Within DFT (PBEsol), a Ti dopant on a Ta site in hexagonal MoN2Ta [P-6m2] (substituted fraction x = 1/9) is found to have a lattice constant a of 2.888 Å, a lattice constant c of 5.667 Å, a mean distance from the doped site to its 6 nearest neighbours of 2.184 Å and a change in volume per atom of -0.731 %.
Within DFT (PBEsol), In substituting for Cd in wurtzite CdO [P63mc] (under -1% of biaxial strain in the (0001) plane, 1 in 18) is found to have a lattice constant a of 3.601 Å, a mean distance from the doped site to its 4 nearest neighbours of 2.085 Å and a change in volume per atom of 0.098 %.
Within DFT (PBEsol), monoclinic C5Mo2Ta3 [C2/m] is found to have a lattice constant a of 10.35 Å, a lattice constant b of 3.111 Å and a lattice constant c of 7.675 Å.
Cd2ZnS3 [F222] was studied in DFT (PBEsol), where its lattice constant a equals 5.641 Å, its lattice constant b equals 5.643 Å, its lattice constant c equals 17.20 Å, its density equals 4.686 g/cm³, its mean distance to the nearest neighbour equals 2.431 Å and its mean distance from Cd to its 4 nearest neighbours equals 2.514 Å.
Within r2SCAN meta-GGA, rhombohedral GaInO3 [R32] is found to have a lattice constant a of 5.279 Å and a lattice constant c of 13.93 Å.
Within DFT (PBE), Ir substituting for Co in MnFe6Co [P4/mmm] (1 in 4) is found to have a lattice constant a of 5.705 Å, a lattice constant c of 2.840 Å, a mean distance from the doped site to its 8 nearest neighbours of 2.524 Å and a change in volume per atom of 1.554 %.
Within r2SCAN meta-GGA, B substituting for C in Zr2AlC MAX phase [P63/mmc] (1 in 8) is found to have a lattice constant a of 3.331 Å, a lattice constant c of 14.61 Å, a mean distance from the doped site to its 6 nearest neighbours of 2.343 Å and a change in volume per atom of 0.880 %.
Within r2SCAN meta-GGA, trigonal N8Ti7W [P-3m1] is found to have a lattice constant a of 5.895 Å and a lattice constant c of 5.258 Å.
A Sb dopant on a Ge site (next to 1 Si and 3 Sn) in trigonal Ge3SiSn2 [P3m1] (substituted fraction x = 1/12) was studied in DFT (PBEsol), where its lattice constant a equals 4.219 Å, its lattice constant c equals 10.39 Å, its mean distance from the doped site to its 4 nearest neighbours equals 2.742 Å and its change in volume per atom equals 2.524 %.
A (10-10)-oriented slab of trisodium bismuthide (thickness ≈ 9 Å) was studied in DFT (PBEsol), where its lattice constant a equals 5.410 Å, its lattice constant b equals 9.628 Å, its mean distance to the nearest neighbour equals 3.018 Å and its height between the outermost atoms equals 7.586 Å.
Within DFT (PBE), an As dopant on a Se site (next to 3 Al) in orthorhombic zinc aluminum selenide [Ama2] (doped with 12.5% arsenic) is found to have a lattice constant a of 8.052 Å, a lattice constant b of 7.856 Å, a lattice constant c of 11.16 Å, a mean distance from the doped site to its 3 nearest neighbours of 2.482 Å and a change in volume per atom of 1.242 %.
A S dopant on a P site in trigonal AlGaNP [P3m1] (substituted fraction x = 1/9) was studied in DFT (PBEsol), where its lattice constant a equals 3.453 Å, its lattice constant c equals 5.830 Å, its mean distance from the doped site to its 4 nearest neighbours equals 2.329 Å and its change in volume per atom equals 0.127 %.
fcc cobalt metal was studied in DFT (PBE), where its lattice constant a equals 3.516 Å, its density equals 9.005 g/cm³, its mean distance to the nearest neighbour equals 2.486 Å and its mean distance from Co to its 12 nearest neighbours equals 2.486 Å. In the lab, it shows a = 3.55 Å (fcc (β), 293 K) and a density of 8.8 g/cm³ (fcc, 298 K).
An O dopant on a N site (next to 6 Al) in rhombohedral Al3N7Sc2Y2 [R-3m] (doped with 4.76% oxygen) was studied in DFT (PBE), where its lattice constant a equals 3.159 Å, its lattice constant c equals 54.10 Å, its mean distance from the doped site to its 6 nearest neighbours equals 2.291 Å and its change in volume per atom equals 0.221 %.
Within r2SCAN meta-GGA, In3Ga2AlP6 [Cm] is found to have a lattice constant a of 13.36 Å, a lattice constant b of 4.014 Å and a lattice constant c of 11.36 Å.
A Hf dopant on a Zr site in monoclinic ordered Zr0.5Ti0.5H2 [C2/m] (substituted fraction x = 1/4) was studied in DFT (PBEsol), where its lattice constant a equals 5.417 Å, its lattice constant b equals 3.348 Å, its lattice constant c equals 5.405 Å, its mean distance from the doped site to its 8 nearest neighbours equals 2.004 Å and its change in volume per atom equals -0.762 %.